Ga$_{2}$O$_{3}$ in the amorphous state, O atom (bonded to 2 Ga; 3.18 Å from the defect) at an O vacancy (charge +2; the missing O was bonded to 3 Ga; nearest metals Ga at 1.6 Å, Ga at 2.5 Å, Ga at 2.7 Å, Ga at 3.2 Å and Ga at 3.3 Å) by r2SCAN meta-GGA (remark: such values missed their lab check; a learned potential made the glass) -> C_Q(¹⁷O) -6.10 MHz, quadrupole asymmetry parameter η 0.51
GaAs, As-Sn pair (As$_\text{Ga}$–Sn$_\text{Ga}$), charge 0, spin 1/2, about Cs symmetry, nucleus: Ga with 4 As at 2.45 to 2.46 Å, 8.1 Å from the atom with the most spin, mean of 2 alike by r2SCAN on HSE06 geometries -> integrated spin magnetization in the atom's Voronoi volume 0.005 electrons
interstitial B at the (112)[1-10] symmetric tilt grain boundary in C11b MoSi2, one solute atom per 0.82 nm² by RPBE (remark: not checked against measurements) -> segregation energy at the most stable site, relative to an interstitial site in bulk MoSi$_{2}$ (negative = favourable) -1.37 eV
amorphous In-Ga-Zn oxide (In:Ga:Zn = 1:1:4), O atom (of those within 4 Å) whose 1s level changes most at an O vacancy (charge 0) by r2SCAN with half a core hole (remark: such values missed their lab check; a learned potential made the glass; some sites may ionize in a larger cell; some sites include a lasting rearrangement of the glass) -> displacement of the oxygen K-edge absorption threshold energy from the same atom's defect-free value, maximum over 25 sites 0.82 eV, 1σ(ΔE$_{onset}$) for O K-edge absorption over 25 sites 0.39 eV, site-averaged O K-edge onset shift ΔE$_{onset}$ for O bonded to 1 Ga and 3 Zn (5 sites, relative to the same atom in the defect-free cell) -0.24 eV, site-averaged O K-edge onset shift ΔE$_{onset}$ for O bonded to 2 In and 2 Zn (3 sites, relative to the same atom in the defect-free cell) -0.15 eV, ΔE$_{onset}$(O K-edge), defect minus pristine at the same atom, mean of 3 sites bonded to 1 In, 1 Ga and 2 Zn -0.22 eV, per-atom defect-induced shift of the O K-edge onset, averaged over the 5 O sites coordinated by 4 Zn -0.40 eV
V_O + N near the interface of a-HfO$_{2}$ on a-InGaZn$_{4}$O$_{7}$, 2.7 Å from interface 1 on the amorphous InGaZn$_{4}$O$_{7}$ side by r2SCAN meta-GGA (remark: one site in one model; the glass itself may hold the carrier; the defect moves or rebonds away from this site; includes a wider rearrangement of the stack; an unsure charge correction; its depth differs with its charge; the same calculation in HSE06 missed its lab check) -> E(+4/0) − E$_{V}$, with E$_{V}$ of amorphous InGaZn$_{4}$O$_{7}$ 1.17 eV, E(+4/-1) − E$_{V}$, with E$_{V}$ of amorphous InGaZn$_{4}$O$_{7}$ 1.17 eV
TiSi2 [Cmcm], Sc on Si's site, the lowest of the inequivalent sites, rich limits set by the pure elements or spontaneous vacancies, ignoring other compounds by RPBE on r2SCAN geometries (remark: not checked against measurements) -> heat of solution of bulk scandium at the Ti-rich limit -0.03 eV, heat of solution of bulk scandium at the Si-rich limit 0.66 eV
β-Si3N4 [P63/m], Ag on Si's site, charge +1, spin 2, about Cs symmetry, nucleus: N with 2 Si at 1.76 Å and 1 Ag at 2.03 Å, with the most spin by HSE06 hybrid DFT (remark: the ground state is unsure) -> isotropic part of the nitrogen-14 hyperfine tensor 14.9 MHz, axial part b of the ¹⁴N hyperfine interaction (A∥ = a$_{iso}$ + 2b) 7.09 MHz, quadrupolar coupling constant C$_{Q}$ for nitrogen-14 2.96 MHz, η 0.25, integrated spin magnetization in the atom's Voronoi volume 0.928 electrons, local s-channel spin population (PAW-sphere projection) 0.032 electrons
Al3Sc [Pm-3m], interstitial H next to a vacancy of Sc, in a hole beside the vacant site by r2SCAN meta-GGA -> relaxation volume V$_{rel}$ calculated with a supercell of 216 lattice sites -5.1 Å3, nearest defect atom–Sc distance 2.01 Å, offset of the H atom from the centre of the vacant lattice site 2.03 Å, Bader charge on the H point-defect atom -1.21 e
isolated Zn adatom on the bare AlN(10-10) surface by HSE06//r2SCAN+rVV10 (remark: the same calculation in r2SCAN+rVV10 missed its lab check on barriers) -> surface migration energy by the hopping mechanism, easiest direction 0.442 eV, ΔE$_{hop}$, second easiest direction 0.679 eV
substitutional C on the Si site near the SiO$_{2}$/4H-SiC(11-20) interface, 0.9 Å into 4H-SiC from interface 1, site bonded to 3 C + 1 O by TASK (remark: one site in one model; the same calculation in HSE06 missed its lab check) -> effective U for charge state +1 0.56 eV, effective U for charge state 0 3.05 eV, effective U for charge state -1 0.51 eV
amorphous Ga-Zn-O with Ga:Zn = 5:1, O atom (bonded to 3 Ga; to 2 Ga and 1 Zn without the defect; 2.49 Å from the defect) at an O vacancy holding one H (charge +1; as H on metal; the missing O was bonded to 3 Ga; nearest metals Ga at 1.7 Å, Ga at 2.7 Å, Ga at 2.8 Å, Ga at 3.1 Å and Ga at 3.4 Å) by r2SCAN meta-GGA (remark: such values missed their lab check; a learned potential made the glass) -> C_Q(¹⁷O) 4.63 MHz, quadrupole asymmetry parameter η 0.74
third activated complex of the reaction in which HF splits the indium–phosphorus bond of In(OH)$_{2}$(H$_{2}$O)-PH$_{2}$ (a cluster mimicking InP) in aqueous solution, 1 further explicit water, etchant at 1 mol/L, a path on which the metal first binds the new group; at this point: In-P breaks by ωB97M-V/SMD//B3LYP-D4 -> bond order (Wiberg) of the In–P linkage to the departing fragment 0.12, IAO partial charge of the central In 1.59 e, IAO charge on the leaving P 0.08 e